Simulation summary

Ba₃LaTi₄O₁₂ [Im3̄m, cubic], double counting: following, bands: r2scan, kelvin: 600, wavelength: 5000 by r²SCAN+DMFT at 600 K with no U on the anions, paramagnetic => lowest plasmon energy (DMFT, best-conducting or mean polarization) 1.01 eV
MnNbTe [F-43m], (110) surface, no spin by r²SCAN+rVV10 => workfunction 3.86 eV